Calculated properties

formula	space group	case	theory	result
CaWN3	C2/m	-	r2SCAN+rVV10	DFT (r2SCAN+rVV10) work of adhesion to the copper (001) surface 1.48 J/m^2; r2SCAN+rVV10 interfacial energy with Cu(001) 1.50 J/m^2; wetting ratio W_ad/2γ with Cu(001) (r²SCAN+rVV10) 0.36
Ti5Si3	P63/mcm	partner: Cu(001)	r2SCAN+rVV10	DFT (r2SCAN+rVV10) work of adhesion to the copper (001) surface 3.78 J/m^2; wetting ratio W_ad/2γ with Cu(001) (r²SCAN+rVV10) 0.924
HoPd5Al2	I4/mmm	-	r2SCAN+rVV10	DFT (r2SCAN+rVV10) work of adhesion to the copper (001) surface 3.05 J/m^2
Ba2HfO4	I4/mmm	partner: Cu(001)	r2SCAN+rVV10	DFT (r2SCAN+rVV10) work of adhesion to the copper (001) surface 0.90 J/m^2
Y4AlN3	P63/mmc	-	r2SCAN+rVV10	DFT (r2SCAN+rVV10) work of adhesion to the copper (001) surface 3.36 J/m^2; wetting ratio W_ad/2γ with Cu(001) (r²SCAN+rVV10) 0.82